We ran HSE06 hybrid DFT on a substitutional S atom (S_C) in cubic diamond (carbon) (+1 charge state with 1 unpaired e⁻) (remark: from a small supercell, whose images affect the defect strongly) and found that its distance from S to C (the 3 nearest C) is 1.67 Å and its distance from S to C (the 4th nearest C) is 1.79 Å.
We ran DD-r2SCAN on an O interstitial defect (O_i) in β-trisilicon tetranitride (N↑ − N↓ equivalent to 0 μB at q = 0 and 1 μB at q = -1) (remark: one charge is never the lowest (negative U)) and found that its mass-weighted displacement ΔQ between the charge states (0/-1) is 2.63 amu^½ Å and its largest displacement of an atom between the charge states (0/-1) is 0.48 Å.
We ran RPBE on H at the Σ11 STGB (boundary plane (113), tilt axis [1-10]) in fcc Al (1.08 at/nm² of solute) (remark: the same calculation in r2SCAN missed its lab check) and found that its segregation energy from its most stable site in bulk Al (negative if bound) (most stable site) is -0.17 eV.
We ran HSE06 on r2SCAN geometries on a Ga atom (bonded to 4 O; 3.48 Å from the defect) at an O vacancy holding one H (charge -1; as H on metal; the missing O was bonded to 2 In and 2 Zn; nearest metals Zn at 1.8 Å, In at 2.1 Å, Zn at 2.1 Å, In at 2.4 Å and Ga at 3.3 Å) in amorphous InGaZnO4 (cooled at 270 K/ps) (remark: such values missed their lab check; a learned potential made the glass; it may ionize in a larger cell; metals trap two of the electrons, and in HSE06 such forms are almost never as stable as charge +1; the sign means little, as η is near 1) and found that its quadrupole coupling C_Q of ⁷¹Ga is -12.2 MHz.